Simulation summary

wurtzite ZnO [P63mc], As on O's site
functional: r2SCAN
nearest-neighbour As–Zn distance, charge state -1: 2.25 angstrom
magnitude of the As displacement from its lattice site for defect charge -1: 0.06 angstrom